DFT results

With LDA, we obtain for PbTiF6 (Fm-3m) (on the lattice of CaTiF6) a lowest zone-centre optic mode frequency (negative when imaginary) of -142.6 cm^-1.

With PET-MAD-S 1.6 (machine-learned potential), we obtain for ScCu4Cd (F-43m) a lowest zone-centre optic mode frequency (negative when imaginary) of 117.8 cm^-1.

With GGA-PBEsol, we obtain for K3HCl2 (P-3m1) (using the Rb3HCl2 cell parameters) a lowest zone-centre optic mode frequency (negative when imaginary) of 47.12 cm^-1, a mean clamped-ion dielectric constant of 2.402, a n_avg (long-wavelength limit, mean over directions) of 1.550 and an optical anisotropy Δn (ne − no) of -0.006.

With r²SCAN, we obtain for RuB (P-6m2) (biaxially strained by +3.6% in the (11-20) plane) a lowest zone-centre optic mode frequency (negative when imaginary) of 453.5 cm^-1.

Calculations on ordered Sr0.5Ca0.5F (R-3m) with LDA yield a lowest zone-centre optic mode frequency (negative when imaginary) of 116.1 cm^-1.

Calculations on HfTi2Cr (Immm) with HSE yield a lowest zone-centre optic mode frequency (negative when imaginary) of 88.98 cm^-1.

Calculations on Zr2Fe2Al (Immm) (+3% [100] uniaxial strain, lateral dimensions fixed) with r²SCAN yield a lowest zone-centre optic mode frequency (negative when imaginary) of 128.3 cm^-1.

Calculations on HfCu (P4/nmm) (using the HfPd cell parameters) with MACE-MPA-0 (machine-learned potential) yield a lowest zone-centre optic mode frequency (negative when imaginary) of 86.84 cm^-1.